1. single Sb adatom on uncoated TaC(100): r2SCAN+rVV10 distance to the nearest C atom (at the easiest hop's saddle) 2.62 Å, height above the clean surface's outermost atom (at the easiest hop's saddle) 2.11 Å, Bader charge (at the easiest hop's saddle) -0.07 e, magnitude of its Hirshfeld spin moment (at the easiest hop's saddle) 0.00 μB